{"compound": "bare Pnma-NiSi(010) (shortest cell edge along b)", "system": "surface Ni atom (bonded to 4 Si, and to Cl of the adsorbate; 0.2 Å above the adsorbate-free surface's top heavy atom) beside reacted AlMe2Cl (split into CH3AlCl (on Ni and Si) and CH3 (on Si)), 0.89 nm⁻² coverage", "method": "RPBE ΔSCF on r2SCAN+rVV10 geometries", "remark": "its lab check passed, but had no case like this; the thin slab distorts; the surface is metastable, as it has a lower form; other products may be lower", "Ni 2p3/2 core-level shift with respect to the substrate line [eV]": -0.91}